α-cristobalite SiO2(101) with 4.9 single silanols per nm², reaction O-InMe2* + O → O-InMe(CH2)* + OH (hydrogen abstraction by a radical; following O-H* + InMe3 → O-InMe2* + CH4; the grafted In is bonded to one O and one OH of the surface), 1.63 nm² cell | r2SCAN+rVV10 | pre-reaction HOMO level of the slab relative to E$_{vac}$ -6.59 eV | slab LUMO energy relative to vacuum before the reaction step -1.40 eV | Δμ$_⊥$ per cell (TS minus unreacted surface, positive toward vacuum) 0.00 e Å
initially bare Si(100), with buckled dimers (p(2×2)), after adsorbing 0.8 HCl per nm², 1.18 nm² cell | HSE06//r2SCAN+rVV10 (remark: r2SCAN+rVV10 missed its lab check on level shifts) | HOMO level of the slab relative to vacuum -5.62 eV | CBM of the slab vs. vacuum -4.71 eV
amorphous Si$_3$N$_4$ with 4.3 NH$_2$ and 4.3 NH per 100 Å² of surface, full inhibitor layer of butanoic acid (bound by nPrCOOH + NH2* → C4H7O2* + NH3), 1.16 nm² periodic slab, molecular surface concentration 4.3 nm⁻² | r2SCAN+rVV10 (remark: one patch of a glass that a learned potential made; the slab has a lower form) | E$_{HOMO}$ − E$_{vac}$ of the slab -5.12 eV | LUMO energy of the slab relative to the vacuum level -1.17 eV